Calculated properties

| compound | symmetry | functional | result |
|---|---|---|---|
| tetragonal Br₂GdO₂Sb | P4mm, No. 99 | r2SCAN+rVV10 | 5d orbital population per Gd atom (occupied states) 1.3; DOS-weighted average of E − E_VBM over occupied Gd 5d states -3.74 eV; 4f orbital population per Gd atom (occupied states) 7.1; DOS-weighted average of E − E_VBM over occupied Gd 4f states -4.06 eV; 5s orbital population per Sb atom (occupied states) 1.8; DOS-weighted average of E − E_VBM over occupied Sb 5s states -6.64 eV |
| La3Cu2Si4 | C2/m | DFT-r2SCAN | enthalpy of formation -0.77 eV per atom |